Simulation summary

* Ba1 Pt2 Sb1 (R-3m): r²SCAN+rVV10 nearest neighbours (Pt–Sb) 2.69 Å, nearest neighbours (Ba–Pt) 3.35 Å
* Al2 Pt1 Y1 (Cmcm): r2SCAN meta-GGA nearest neighbours (Pt–Al) 2.55 Å, nearest neighbours (Y–Pt) 2.91 Å
* Br2 In1 Rb1 (P4/mmm): r²SCAN+rVV10 nearest neighbours (In–Br) 3.34 Å, nearest neighbours (Rb–Br) 3.34 Å
* Co3 Cu1 Ni3 (P63/m): r2SCAN meta-GGA nearest neighbours (Ni–Ni) 2.45 Å, nearest neighbours (Co–Co) 2.46 Å, nearest neighbours (Co–Cu) 2.47 Å